According to PET-MAD-S 1.6 (machine-learned potential), TiAgGe2 (P4/nmm) (remark: without LO-TO splitting) has a highest zone-center phonon of 257 cm⁻¹.

According to rVV10, UAsSe (P4/nmm) has a formation energy of -1.02 eV per atom.

At the DFT-PBEsol level, BaLa2Ir (R-3m) (on the lattice of BaLa2Co) shows an elastic Debye temperature of 121.5 K.

At the DFT-PBEsol level, CrCo3Te4 (P-43m) shows a density of 7.286 g/cm³, a mean distance to the nearest neighbour of 2.450 Å, a lattice constant a of 5.523 Å and a mean distance from the Co site to its 4 nearest neighbours of 2.440 Å.

According to MACE-MPA-0 (machine-learned potential), ZrTi2MoZn2 (Cmmm) (-1.5% uniaxial strain along [001]) has a volume of 16.7 Å³ per atom.

According to DFT-HSE06, ZnGa2SSe3 (P1) has a theoretical smallest direct gap of 2.689 eV and a hole mass (harmonic mean over directions) of 0.395 m_e.

At the DFT-r2SCAN level, Ni3Co4 (I4/mmm) (remark: doubtful: it includes the strain energy of another functional's geometry) shows a formation energy of 0.08 eV per atom.

At the DFT-PBEsol level, AgCoI4 (C2) shows a mean distance from the Co site to its 4 nearest neighbours of 2.478 Å.

According to DFT-HSE06, Be8CoIrAl2 (P-4m2) has a theoretical smallest direct gap of 0.886 eV and a median energy of the optical transitions of 3.679 eV.

At the BEEF-vdW level, PdSn3P4 (Pmm2) (remark: doubtful: it includes the strain energy of another functional's geometry) shows an energy relative to the I-42m order of 39.06 meV/atom.

At the PET-MAD-S 1.6 (machine-learned potential) level, Ti2TaCu6 (P6/mmm) (remark: without LO-TO splitting) shows a highest zone-center phonon of 275 cm⁻¹.

At the BEEF-vdW level, Ti3Mn2Pd (P4/mmm) (remark: doubtful: it includes the strain energy of another functional's geometry) shows a formation energy of -0.42 eV per atom.

According to PET-OMat-S (machine-learned potential), Ni2CuAuSe8 (C2/m) has a formation energy of -0.16 eV per atom.

According to DFT-HSE06, CuAgCdSiSe2Te2 (C2) (on the lattice of CuAgZnSiSe2Te2) has a theoretical smallest direct gap of 1.236 eV.

According to MACE-MPA-0 (machine-learned potential), Hf3Co2NiSi3 (P3m1) has a volume of 16.4 Å³ per atom.

According to DFT-r2SCAN, Ca5In4Al (P4/mmm) has a bulk modulus of 38 GPa.